Computed values

A neutral Ca monovacancy in Ca1 Ga4 Sr1 (F-43m, cubic) (48-site supercell, all Δμ = 0 relative to the elemental phases) was studied in HSE06 hybrid DFT (remark: doubtful: it includes the strain energy of another functional's geometry), where its defect formation enthalpy ΔH_f equals 1.40 eV.